{"formula": "CHC(CF3)O adsorbed on Rh(211)", "xc": "r2SCAN+rVV10//rev-vdW-DF2", "remark": "the same calculation in rev-vdW-DF2 missed its lab check; the slab's lower magnetic state isn't used", "formation energy relative to CH4(g), H2O(g), HF(g) and H2(g) [eV]": 4.72}
{"formula": "gaseous GeEtCl", "case": "name: chloro(ethyl)germanium", "xc": "ωB97M-V//ωB97X-D3(BJ)", "weight of Ge-centered 4p orbitals in the relaxed anion's excess-electron orbital [%]": 90, "weight of Cl-centered 3p orbitals in the relaxed anion's excess-electron orbital [%]": 5, "r_rms (added-electron orbital, anion at its optimized geometry) [Å]": 2.0}
{"formula": "H/Si(100)-(2×1) at one H per dimer atom", "case": "reaction Si3H8 → SiH(SiH3)2* + H* (opening one of the surface's Si-Si bonds), in-plane cell area 1.18 nm²", "xc": "rev-vdW-DF2//r2SCAN+rVV10", "remark": "not checked against measurements", "energy of the adsorbed products relative to the separated reactants [eV]": -0.46}
{"formula": "one Ru atom on free-standing monolayer 1H-TaS2 with two S vacancies, one in each face and as close as they can be", "case": "at the transition state for passing through", "xc": "rev-vdW-DF2", "perpendicular distance from the mid-plane of the sheet [Å]": 0.00, "net Bader charge of Ru [e]": -0.74, "Hirshfeld atomic spin moment, Ru [μ_B]": 0.31, "total magnetic moment [μ_B]": 0.31, "minimum Ru–Ta distance [Å]": 2.35, "E_def(sheet) [eV]": 0.90}
{"formula": "OH-terminated α-cristobalite SiO2(101), 4.9 single SiOH/nm²", "case": "reaction O-SiMe3* + Hf(NEtMe)4 → O-Hf(NEtMe)3* + SiMe3(NEtMe) (inhibitor's displacement; following O-H* + SiMe3(NMe2) → O-SiMe3* + HNMe2; the grafted Si is bonded to one O of the surface), in-plane supercell area 1.63 nm²", "xc": "r2SCAN+rVV10", "zero-point energy correction to the activation energy from the adsorbed state [eV]": -0.05, "zero-point correction to E_TS, with the separated reactants as the zero of energy [eV]": -0.04, "ZPE contribution to the adsorption energy of the precursor state before reaction [eV]": 0.00}
{"formula": "Σ83 (119)[1-10] symmetric tilt grain boundary in fluorite CoSi2", "xc": "DFT-r2SCAN", "remark": "not checked against measurements; may include another fault beside the boundary; a lower structure may exist", "W_sep referenced to bulk-cut surfaces after relaxation [J/m2]": 3.93}
{"formula": "Ru2Al3", "sg": "I4/mmm", "case": "Ru-Al divacancy", "xc": "DFT-PBEsol", "remark": "not checked against measurements; uses lower magnetic states in which it wasn't relaxed", "binding energy of the complex for Al vacancy and Ru vacancy (positive means attraction) [eV]": 0.68}
{"formula": "gaseous SnF4(AsH3)", "case": "name: (arsine)tetrafluorotin", "xc": "ωB97X-D3(BJ)", "maximum F-Sn-F angle [degrees]": 118}